First-principles data

(001)-oriented WLa2N4 surface in No. 70, 16.4 Å film | r²SCAN | E_vac − E_CBM: 3.52 eV
(110)-oriented Au2Ni surface in No. 139, 6.0 Å film | GGA-PBEsol | surface formation energy: 1.58 J/m^2